With r2SCAN meta-GGA, we obtain for Zn<sub>5</sub>AgSr<sub>2</sub> (Cmcm, orthorhombic) a L* of 87, an a* of 1, a CIE b* of 1 and a chroma C* of 2.
With r2SCAN meta-GGA, we obtain for AlAg<sub>5</sub>Mg<sub>2</sub> (Pbam, orthorhombic) a L* of 88, an a* of -1, a CIE b* of 2 and a chroma C* of 2.